compound, space group, method, remark, result
Bi2Sb4O8BrCl, I4/mmm, DFT (PBEsol), -, lowest zone-centre optic mode frequency (negative when imaginary) 51.56 cm-1; ⟨ε∞⟩ 7.352; directionally averaged long-wavelength refractive index 2.712
Lu4ZrAg5, P4/mmm, PET-OMat-S (machine-learned potential), -, lowest zone-centre optic mode frequency (negative when imaginary) 34.58 cm-1
Sc2Bi2TeSe, P4mm, DFT (PBEsol), -, lowest zone-centre optic mode frequency (negative when imaginary) -32.93 cm-1
AgCu2AlTe4, I-42m, MACE-MPA-0 (machine-learned potential), -, lowest zone-centre optic mode frequency (negative when imaginary) 46.27 cm-1
AlRuO3, Pm-3m, BEEF-vdW, -, lowest zone-centre optic mode frequency (negative when imaginary) -274.6 cm-1; optical constant n at 193 nm 1.473; optical constant k at λ = 193 nm 2.061
CaMgCu2As2, P-3m1, MACE-MPA-0 (machine-learned potential), -, lowest zone-centre optic mode frequency (negative when imaginary) 46.02 cm-1
Fe8Ag, I4/mmm, PET-OMat-S (machine-learned potential), -, lowest zone-centre optic mode frequency (negative when imaginary) 80.84 cm-1
AgGaGeSe4, I-4, MACE-MPA-0 (machine-learned potential), -, lowest zone-centre optic mode frequency (negative when imaginary) 46.34 cm-1
TaPd6Zn, P4/mmm, hybrid DFT (HSE06), -, lowest zone-centre optic mode frequency (negative when imaginary) 99.82 cm-1
InP3N4, Cm, SevenNet-0 (machine-learned potential), doubtful: it relaxed to a cell whose proportions differ from the given one's by over 8%, lowest zone-centre optic mode frequency (negative when imaginary) 58.09 cm-1
Co2Pd2Fe, I4mm, DFT (PBEsol), -, lowest zone-centre optic mode frequency (negative when imaginary) 98.42 cm-1
Mg2Y3Tl, P-3m1, DFT (PBEsol), -, lowest zone-centre optic mode frequency (negative when imaginary) 57.48 cm-1